Crystal, Symmetry, Method, Bulk modulus B [GPa]
Ta3W2Nb, Cmm2, MACE-MPA-0 (machine-learned potential), 236
LaInO3, "P21/m, no. 11", r2SCAN, 91
ordered In0.75Ga0.25As0.25Sb0.75, "R3m, no. 160", PET-OMat-S (machine-learned potential), 39
V4AuSnC2, "P-6m2, no. 187", PET-OMAD-S (machine-learned potential), 176
PbAgO2, "P4/mmm, no. 123", MACE-MPA-0 (machine-learned potential), 78
InGa4AlP6, "P3m1, no. 156", HSE06, 84
Ir2CuAl, "Fm-3m, no. 225", PBEsol, 255
Hf2GaAl3, R-3m, PET-OMAD-S (machine-learned potential), 115
Na3ClF2, P-3m1, SOGGA11, 27
IrAgCu2Al4, "Cmm2, no. 35", PBEsol, 150
GeSSe, "P21/m, no. 11", rev-vdW-DF2, 37
ordered Al0.5Ga0.5VO4, "C2/m, no. 12", PET-OMAD-S (machine-learned potential), 107